Simulation summary

low-density a-InGaZnO4 (ρ = 5.53 g/cm³), O atom (bonded to 2 In and 2 Ga at 1.87 to 2.59 Å), no defects, quench #4 | r²SCAN with semicore states (remark: such values missed their lab check; a learned potential made the glass) | ¹⁷O quadrupole coupling constant (C_Q): -2.39 MHz